rigid-ion Morse (force field) gives Al2O3 (R3m) (-3% biaxial strain in the (0001) plane, other dimensions held) a strain energy of 35.05 meV per atom and a mean in-plane stress σ_∥ (positive = tensile) of -22.93 GPa. MACE-MPA-0 (machine-learned potential) predicts that La2YLuO6 (Pm) (uniaxial [100] strain of +3%) has a strain energy of 4.113 meV per atom and an applied uniaxial stress (σ > 0 for tension) of 3.002 GPa. PET-OMAD-S (machine-learned potential) predicts that InAl4P2As3 (R3m) (+2% uniaxial strain along [0001]) has a strain energy of 3.353 meV per atom and an applied uniaxial stress (σ > 0 for tension) of 2.347 GPa. PET-MAD-S 1.6 (machine-learned potential) predicts that Cs2SiCl2F4 (I4/mmm) (-1% biaxial strain in the (110) plane) has a strain energy of 0.280 meV per atom and a mean in-plane stress σ_∥ (positive = tensile) of -0.192 GPa. MACE-MPA-0 (machine-learned potential) predicts that KNaVF6 (F-43m) (-1% (001) biaxial strain) has a strain energy of 0.651 meV per atom and a mean in-plane stress σ_∥ (positive = tensile) of -0.635 GPa. DFT (PBE) gives YNbO4 (P21/c) (uniaxial [001] strain of +2.4%) a strain energy of 3.464 meV per atom and an applied uniaxial stress (σ > 0 for tension) of 3.602 GPa. SevenNet-0 (machine-learned potential) gives HgTe (P3221) (+1% biaxial strain in the (0001) plane) a strain energy of 0.470 meV per atom and a mean in-plane stress σ_∥ (positive = tensile) of 0.221 GPa. rVV10 predicts that Bi5SbSe2Te7 (P3m1) (+0.5% (0001) biaxial strain) has a strain energy of 0.333 meV per atom and a mean in-plane stress σ_∥ (positive = tensile) of 0.311 GPa.